Simulation summary

| Crystal | Symmetry | Case | Method | Ordering energy from a machine-learning potential, with cells relaxed by the potential rather than by DFT [meV/atom] |
|---|---|---|---|---|
| cubic Co3Ni13 | Im-3m | - | a learned potential, in random cells that it relaxed and DFT didn't | -4 |
| Mg2IrCu3 | R-3m | pair: Cu Ir | a learned potential, in random cells that it relaxed and DFT didn't | 30 |
| rhombohedral ZrNbC2 | R-3m | pair: Nb Zr | a learned potential, in random cells that it relaxed and DFT didn't | 14 |
| cubic ScZrRu2 | Fm-3m | pair: Sc Zr | a learned potential, in random cells that it relaxed and DFT didn't | 6 |
| tetragonal HfZrTi2As2 | I4mm | pair: Hf Zr | a learned potential, in random cells that it relaxed and DFT didn't | 0.0 |
| HgCd4S5 | R3m | pair: Cd Hg | a learned potential, in random cells that it relaxed and DFT didn't | 0.0 |
| Mg2ZnAs2 | P3m1 | pair: Mg Zn | a learned potential, in random cells that it relaxed and DFT didn't | 56 |
| monoclinic LiSrYS3 | C2/m | pair: Sr Y | a learned potential, in random cells that it relaxed and DFT didn't | 66 |
| monoclinic Y3SnSe2 | C2/c | pair: Se Sn | a learned potential, in random cells that it relaxed and DFT didn't | 27 |
| FeNiAl5 | Cmcm | pair: Fe Ni | a learned potential, in random cells that it relaxed and DFT didn't | 20 |
| rhombohedral CuGePS | R3m | pair: Cu Ge | a learned potential, in random cells that it relaxed and DFT didn't | 179 |
| orthorhombic MgScCrS4 | Imma | pair: Cr Sc | a learned potential, in random cells that it relaxed and DFT didn't | -10 |